crystal  symmetry  case  method  remark  result
2H-molybdenum disulfide  P6_3/mmc, hexagonal  N(S) center, 2H polytype, at the measured lattice, charge -1, C3v symmetry, local vibrational mode: the 2nd highest of 3, 2-fold degenerate  r2SCAN meta-GGA  -  fraction of the mode's kinetic energy localized on the defect's N atom 0.92; mode KE fraction on one Mo at 2.02 Å from defect N (higher of 2 values) 0.02; kinetic energy fraction of the mode localized on the smaller contributor of the 2 Mo neighbors at 2.02 Å from the defect N 0.02
clean AlN(10-10)  -  C atom (bonded to 3 C and Ru; one of 2 alike) of intact adsorbed Ru(EtCp)2, coverage 0.59 × 10¹⁴ cm⁻²  r2SCAN on r2SCAN+rVV10 geometries  partly dissociated, with a bond stretched by over 18%  Bader atomic charge q(C) in the electronic ground state -0.17 e; Bader charge of C with the core hole (hole charge included) -1.22 e; increase in the adsorbate's Bader electron population with the core hole (an overestimate of the charge transfer) 0.24